G0W0@ωB97X-D3(BJ)//ωB97X-D3(BJ) run on gaseous InMe2(OPh), name: dimethyl(phenoxo)indium (remark: not checked against measurements) finished: binding energy of occupied level 20 (counted from the highest, with levels of like energy grouped) = 24.5 eV, binding energy of occupied level 21 (counted from the highest, with levels of like energy grouped) = 25.7 eV, binding energy of occupied level 22 (counted from the highest, with levels of like energy grouped) = 30.1 eV
G0W0@ωB97X-D3(BJ)//ωB97X-D3(BJ) run on gaseous Zn(OtBu)2, name: bis(tert-butoxo)zinc (remark: not checked against measurements) finished: binding energy of occupied level 20 (counted from the highest, with levels of like energy grouped) = 22.4 eV, binding energy of occupied level 21 (counted from the highest, with levels of like energy grouped) = 24.7 eV, binding energy of occupied level 22 (counted from the highest, with levels of like energy grouped) = 29.7 eV